With GGA-PBEsol, we obtain for Ba2YMoO6 (Fm-3m) a DOS near EF (about ±0.4 eV) of 0.350 states/eV per atom.